According to PBEsol, HfZr3O8 (P-4m2) (+2.4% uniaxial strain along [110], other dimensions held) (remark: doubtful) has a mh* (harmonic average over directions) of 1.393 m_0.
According to PBEsol, Cu₂InAlS₄ (#164) has a mh* (harmonic average over directions) of 0.753 m_0.
At the rev-vdW-DF2 level, WMoTe₄ (#164) (biaxially strained by -0.75% in the (0001) plane) shows a mh* (harmonic average over directions) of 0.579 m_0, a total energy per atom referenced to zero strain of 1.459 meV/atom and an average in-plane stress (tensile positive) of -1.179 GPa.
At the LDA level, Al₂AsSb (#156) shows a mh* (harmonic average over directions) of 0.234 m_0, a Voigt–Reuss–Hill shear modulus of 35.47 GPa, a Hill Young's modulus EH of 89.66 GPa, an elastic constant C11 of 114.9 GPa and an elastic constant C12 of 41.55 GPa.
At the LDA level, Sr₂HfTiO₆ (#38) (+2% (001) biaxial strain, out-of-plane dimension fixed) shows a mh* (harmonic average over directions) of 1.605 m_0.
At the PBE+D3(BJ) level, Hf₃TiS₈ (#10) shows a mh* (harmonic average over directions) of 0.581 m_0.
At the PBE+D3(BJ) level, AlB₅P₆ (#189) (remark: doubtful) shows a mh* (harmonic average over directions) of 0.434 m_0.
At the PBE+D3(BJ) level, ScBiSe₂Te (#160) shows a mh* (harmonic average over directions) of 0.246 m_0, a Voigt–Reuss–Hill shear modulus of 25.06 GPa, a Hill Young's modulus EH of 62.42 GPa, an elastic constant C11 of 84.34 GPa and an elastic constant C12 of 23.31 GPa.
According to rSCAN, α-aluminum fluoride (at the lattice parameters of GaF₃) (remark: doubtful) has a mh* (harmonic average over directions) of 3.369 m_0.
When unstrained SnSe (orthorhombic, Pnma) is measured, the hole mass is 0.15 m_e (density-of-states). According to r2SCAN, α-SnSe (Pnma) (+2.25% uniaxial strain along [010]) (remark: doubtful) has a mh* (harmonic average over directions) of 0.251 m_0.
According to PBEsol, Ga₄TeSeS₂ (#6) has a mh* (harmonic average over directions) of 0.673 m_0.
At the GFN1-xTB (tight binding) level, WMo₃S₂Se₆ (#8) (-4.5% (100) biaxial strain, out-of-plane dimension fixed) (remark: doubtful: it relaxed to a cell whose proportions differ from the given one's by over 8%) shows a mh* (harmonic average over directions) of 1.035 m_0, a total energy per atom referenced to zero strain of 45.54 meV/atom and an average in-plane stress (tensile positive) of -9.259 GPa.
At the WC level, cubic calcium titanate (#221) shows a mh* (harmonic average over directions) of 1.207 m_0.
At the PBEsol level, AlBN2 (R3m) (+0.5% uniaxial strain along [0001]) (remark: doubtful) shows a mh* (harmonic average over directions) of 0.695 m_0.
At the PBEsol level, scandium niobate (ScNbO₄) (#115) (at the lattice parameters of YNbO₄) (remark: doubtful) shows a mh* (harmonic average over directions) of 1.671 m_0.
According to LDA, GaVO4 (Cmmm) has a mh* (harmonic average over directions) of 1.780 m_0.